## SiO₂(101) (α-cristobalite, 4.9 single silanols/nm²), band of the rock of CH3 bonded to Si (mixed with the symmetric Si-C stretch of CH3 bonded to Si; Si-O stretch of O bonded to C and Si; the 2nd highest in wavenumber of 3 such; 2 modes per cell) at the reacting site after the step O-H* + SiMe3(OMe) → O-SiMe2(OMe)* + CH4, A_cell = 1.6 nm²
rev-vdW-DF2 results
remark: not checked against measurements; the product may have lower forms
IR intensity per cell with the field normal to the surface: 6.5 km/mol